Simulation summary

crystal  case  method  remark  thermochemical threshold energy at 0 K [eV]
gas-phase ion-pair dissociation e⁻ + GaFI$_{2}$ → GaI$_{2}$⁺ + F⁻ + e⁻  -  B2GP-PLYP-D3(BJ)//ωB97X-D3(BJ)  not checked against measurements  8.99
gas-phase ion-pair dissociation e⁻ + NbOF$_{3}$ → NbOF$_{2}$⁺ + F⁻ + e⁻  -  B2GP-PLYP-D3(BJ)//ωB97X-D3(BJ)  not checked against measurements  11.61
the gas-phase dissociative electron attachment e⁻ + YCl2(OiPr) → YCl(OiPr) + Cl⁻  -  PBE0-D3(BJ)//ωB97X-D3(BJ)  not checked against measurements  1.68
gas-phase dissociative electron attachment e⁻ + Si(nPr)(OMe) → Si(OMe)⁻ + nPr  -  CCSD(T)//ωB97X-D3(BJ)  not checked against measurements  2.53
gas-phase ion-pair formation e⁻ + CF3OCF=CF2 → CF3O⁻ + C2F3⁺ + e⁻  parent molecule: perfluoro(methyl vinyl ether)  B2GP-PLYP-D3(BJ)//ωB97X-D3(BJ)  not checked against measurements; a ground state's spin is unsure  10.18
the gas-phase dissociative electron attachment e⁻ + SbFBr2 → SbBr2⁻ + F  -  PBE0-D3(BJ)//ωB97X-D3(BJ)  not checked against measurements; a ground state's spin is unsure  2.42
ionizing collision of an electron with a free SFCl molecule producing SF + Cl⁺ + 2e  -  CCSD(T)//ωB97X-D3(BJ)  not checked against measurements  15.64
dissociative attachment of a free electron to SnH$_{2}$F (gas phase, products SnH$_{2}$⁻ and F)  -  PBE0-D3(BJ)//ωB97X-D3(BJ)  not checked against measurements  2.61